substitutional Sn on the Ti site in amorphous Ti47N33O20, unweighted average over sites
functional: RPBE on r2SCAN geometries
remark: not checked against measurements; a learned potential made the glass; some hops don't start from their lowest state; sites were chosen for an easy hop of the host's atom
vacancy-mediated migration barrier into an adjacent Ti vacancy: 0.56 eV